1. trigonal Mg$_2$GeO$_4$ in P$\bar{3}$m1, (0001) biaxial strain, ε = +1%: GGA-PBE lattice constant a 6.126 Å, lattice constant c 4.976 Å, crystallographic density D$_x$ 3.804 g/cm3, avg. NN distance r$_{NN}$ 1.877 Å, distance from magnesium to the closest atom in its first coordination shell 2.056 Å, longest Mg–X distance (X = first-shell neighbor) 2.255 Å [lab value: unstrained Mg2GeO4 (orthorhombic, Pnma): density = 4.02 g/cm³]
2. BiInTe3, sheet: r²SCAN+D3(BJ) (remark: doubtful) E$_{vac}$ − E$_{CBM}$ 4.62 eV
3. HfNbS$_4$, atomically thin sheet, +1% equibiaxial in-plane strain: DFT-LDA DOS near E$_F$ (about ±0.2 eV) 0.443 states/eV per atom
4. orthorhombic InCuO in Aem2, ε_[100] = -1%, uniaxial: revPBE DOS near E$_F$ (about ±0.4 eV) 0.189 states/eV per atom, E(ε) − E(0) 0.031 meV per atom, uniaxial normal stress (compression negative) -0.086 GPa
5. trigonal Cu$_2$InAlO$_4$ in P$\bar{3}$m1: MACE-MPA-0+D3(BJ) (machine-learned potential) atomic volume 11.9 A^3/atom
6. ZrSn3S8, sheet: WC harmonic average of the effective mass of holes over crystal directions 0.349 m₀
7. monoclinic SnSi$_{11}$ in Cm, ε_[001] = -2.25%, uniaxial: PBE0@PBE theoretical direct gap E$_g$,dir 1.685 eV
8. trigonal HfCrSb$_2$ in P$\bar{3}$m1, (0001) biaxial strain, ε = -1%: GGA-PBEsol out-of-plane strain ε$_⊥$ for the (0001) orientation 1.325 %
9. monoclinic Cs$_3$Bi$_2$ in C2/c, +1% strain along the [100] axis, no transverse cell relaxation: revPBE DOS near E$_F$ (about ±0.2 eV) 1.182 states/eV per atom
10. hexagonal Dy$_2$V$_{12}$AlSn$_{11}$ in P$\bar{6}$m2: GGA-PBE atomic volume 18.5 A^3/atom
11. HfZrTi2O8 in C222, -0.8% uniaxial strain along [001]: GGA-PBEsol (remark: doubtful) conduction-band effective mass 0.75 m₀
12. In$_3$GaTe$_2$Se$_2$, atomically thin sheet, uniaxial ΔL/L$_0$ = +1% along the in-plane direction orthogonal to a shortest lattice vector: SCAN (remark: doubtful) ionisation energy 5.82 eV
13. rhombohedral CaZnFe$_4$O$_8$ in R3m: rSCAN magnetization M 0.72 μ_B/atom
14. SnPtSe$_4$, atomically thin sheet, uniaxial ΔL/L$_0$ = -1.2% along the in-plane direction orthogonal to a shortest lattice vector: GGA-PBE E(ε) − E(0) 1.208 meV per atom, in-plane uniaxial stress (+ tensile, − compressive) -0.766 N/m
15. ZrTi9Ge6 in Amm2: MACE-MPA-0 (machine-learned potential) atomic volume 16.6 A^3/atom
16. tetragonal NbP in I4$_1$md: GGA-PBEsol enthalpy of formation -1.11 eV atom⁻¹